1. ordered In0.25Ga0.5Al0.25As (space group P-42m): r²SCAN formation energy -0.47 eV per atom
2. NbVW2 (space group F-43m): RPA@r2SCAN formation energy -0.05 eV per atom